With PET-OMAD-S (machine-learned potential), we obtain for Sc4Ga3Si5 (Cm) a polycrystalline shear modulus in the Voigt-Reuss-Hill approximation of 48.45 GPa, a Hill-averaged Young's modulus of 121.7 GPa, a largest normal-mode wavenumber at the simulation cell's Brillouin-zone center of 345.6 cm⁻¹, an enthalpy of mixing ΔH_mix from the Cmcm end members ScSi2 and ScGa2 of 36.37 meV atom⁻¹, a ν_VRH of 0.256 and a polycrystalline longitudinal sound velocity of 5.817 km s⁻¹. With PET-OMAD-S (machine-learned potential), we obtain for Mg3STe2 (Imm2) a polycrystalline shear modulus in the Voigt-Reuss-Hill approximation of 13.51 GPa, a Hill-averaged Young's modulus of 36.39 GPa, a ν_VRH of 0.347, a polycrystalline longitudinal sound velocity of 4.111 km s⁻¹, a transverse acoustic velocity vT in polycrystalline form of 1.991 km s⁻¹ and a Debye characteristic temperature from elastic data of 216.2 K.